crystal; symmetry; case; method; largest atomic shift in the host crystal [angstrom]
In4Al2N5As; Cm; neutral missing N atom (v_N) (next to 1 Al), periodic cell with 36 atoms; DFT-r2SCAN; 0.202
SrCu; Pnma; neutral B interstitial (B_i), periodic cell with 32 atoms; DFT-r2SCAN; 0.518